Calculated properties

r²SCAN with hybrid band edges run on interface between a-Zr0.6Pr0.4O1.8 and 1L WSe2 (remark: a learned potential made the glass; this method failed its lab check; 4f levels left out) finished: conduction band discontinuity (barrier for electrons) = 2.228 eV, valence band discontinuity (barrier for holes) = 1.626 eV
r²SCAN+rVV10 run on ScNi2 (100)/Co2Si (001) stack finished: work of separation W_sep = 4.01 J/m², closest atomic contact across the interface = 2.30 angstrom, ΔΦ (ScNi2 relative to Co2Si) = -1.43 eV
r2SCAN meta-GGA run on Y3Re/a-HfO2 interface (remark: a learned potential made the glass; this method failed a lab check: effective work function on HfO₂) finished: effective metal work function = 3.281 eV
r2SCAN meta-GGA run on ZrGe2 on AlGaN2(000-1) finished: interface energy per unit area = 1.10 J/m²
a dielectric-dependent hybrid with spin–orbit coupling run on LaScO3/SrHfO3, (001) orientation, at the in-plane lattice constant of LaScO3 (remark: this method failed a lab check: barrier for electrons) finished: band offset CBM(SrHfO3) − CBM(LaScO3) = -0.283 eV
r²SCAN+rVV10 run on polar orthorhombic hafnia-structured HfO2 (100)–TiN (001) interface (remark: this method failed a lab check: a work of adhesion's change between two substrates) finished: work of separation W_sep = 1.86 J/m², W_ad (capped at 2γ_metal) = 1.86 J/m², wetting angle = 88 °
r²SCAN+rVV10 run on ZrB12 (111)/CaGe2O5 (010) stack finished: closest atomic contact across the interface = 1.43 angstrom, interface dipole (ID) = 1.20 eV
r²SCAN+rVV10 with HSE06 band edges run on Cs (111) contact to Fe2O3 (0001) (remark: this method failed a lab check: a barrier's change between two metals on one substrate) finished: electron barrier height = 1.15 eV, hole barrier height = 2.29 eV